Computed values

[DFT (r2SCAN)] Ba4Sb3AsO14 [C2/m, #12] (remark: doubtful: the cell and its end members may not have kept one structure): energy relative to the composition-weighted average of Ba2Sb2O7 and Ba2As2O7 in their Imma forms = -9.090 meV per atom